DFT results

## molybdenum niobium selenide (MoNbSe4) [No. 187], Mo_Se^0 (next to 3 Mo), 24-atom simulation cell
rev-vdW-DF2 results
density of states within about 0.4 eV of the Fermi level: 0.505 states/eV per atom